Compound	Symmetry	Functional	Shortest distance from Cs to its first shell of neighbours [Å]	Longest distance from Cs to its first shell of neighbours [Å]
Cs₂H₂Te	C2/c, #15	HSE06 hybrid DFT	3.660	4.602